First-principles data

With r²SCAN+rVV10, we obtain for 1T-PtSe₂ monolayer, free-standing, with one top-side Se point vacancy and one V atom (remark: not checked against measurements) an activation energy for passing through the sheet from above, starting from the landing site of 2.54 eV and an Ea for penetration of the sheet from below, from the landing site of 0.14 eV.
Calculations on a single Sb adatom on freestanding graphene with a four-atom hole (one C and its three neighbours) passivated by one H per rim atom (6 rim atoms) with HSE06+rVV10 on r²SCAN+rVV10 geometries (remark: not checked against measurements) yield a barrier to cross the sheet from its landing position of 1.09 eV and a penetration barrier through the sheet from the most stable site of 1.23 eV.
With r²SCAN+rVV10, we obtain for single Ni atom on freestanding 1T-ZrS₂ monolayer with two S vacancies at nearest sites on opposite faces (remark: not checked against measurements; the empty opening is metastable) a barrier to cross the sheet from its landing position of 1.59 eV.
With RPBE on r²SCAN+rVV10 geometries, we obtain for one Zn atom on free-standing graphene with a six-atom hole (one ring) whose 6 rim atoms each carry one F (remark: not checked against measurements; a trap on the path costs more to leave) a barrier to cross the sheet from its landing position of 4.19 eV.
Calculations on a single Cu atom adsorbed on unsupported monolayer h-BN with an O-substituted B vacancy (3 rim sites occupied by O) with r²SCAN+rVV10 (remark: not checked against measurements) yield a barrier to cross the sheet from its landing position of 2.39 eV.
With HSE06+rVV10 on r²SCAN+rVV10 geometries, we obtain for one Cr atom on free-standing monolayer 1T-HfS2 with two S vacancies, one in each face and as close as they can be (remark: not checked against measurements) a barrier to cross the sheet from its landing position of 1.73 eV.
With RPBE on r²SCAN+rVV10 geometries, we obtain for one Rh atom on free-standing graphene with a single C vacancy, at 2% biaxial tension (remark: not checked against measurements; leaving the opening costs more) a barrier to cross the sheet from its landing position of 3.21 eV.
Calculations on one Bi atom on free-standing pristine monolayer 1T-PtS2 with r²SCAN+rVV10 (remark: not checked against measurements) yield a barrier to cross the sheet from its landing position of 2.95 eV.
With RPBE on rev-vdW-DF2 geometries, we obtain for single Pt atom on freestanding 1H-NbS₂ monolayer with an S divacancy formed by removing the top and bottom S atoms of one column (remark: not checked against measurements; leaving the opening costs more) a barrier to cross the sheet from its landing position of 1.36 eV.
With HSE06+rVV10 on r²SCAN+rVV10 geometries, we obtain for one Ru atom on free-standing monolayer 1H-MoS2 with two S vacancies, one in each face and as close as they can be (remark: not checked against measurements) a barrier to cross the sheet from its landing position of 2.71 eV.
With RPBE on r²SCAN+rVV10 geometries, we obtain for one Li atom on free-standing graphene with a single C vacancy whose 3 rim atoms are replaced by N (remark: not checked against measurements; leaving the opening costs more) a barrier to cross the sheet from its landing position of 1.31 eV.
With HSE06+rVV10 on r²SCAN+rVV10 geometries, we obtain for one Ta atom on free-standing monolayer 1H-MoS2 with O in place of both S atoms of one column (remark: not checked against measurements) a barrier to cross the sheet from its landing position of 1.38 eV.
Calculations on one Ti atom on a free-standing 1H-MoSe₂ sheet missing one complete MoSe_6 trigonal prism with HSE06+rVV10 on r²SCAN+rVV10 geometries (remark: not checked against measurements; may not be converged; the empty opening is metastable; a trap on the path costs more to leave; leaving the opening costs more; this method shows no barrier at that structure) yield a barrier to cross the sheet from its landing position of -0.03 eV.
With r²SCAN+rVV10, we obtain for one Rh atom on free-standing monolayer 1H-MoTe2 with one Mo vacancy (remark: not checked against measurements; a trap on the path costs more to leave; leaving the opening costs more) a barrier to cross the sheet from its landing position of 0.65 eV.
Calculations on lone Hf atom on a substrate-free pristine 1T-PtS₂ single layer with rev-vdW-DF2 on r²SCAN+rVV10 geometries (remark: not checked against measurements; a trap on the path costs more to leave) yield a barrier to cross the sheet from its landing position of 0.37 eV.
Calculations on one Li adatom on free-standing monolayer 1H-MoS₂ with a 21.8° pentagon-heptagon tilt boundary containing S-S bonds with HSE06+rVV10 on r²SCAN+rVV10 geometries (remark: not checked against measurements) yield a barrier to cross the sheet from its landing position of 1.18 eV.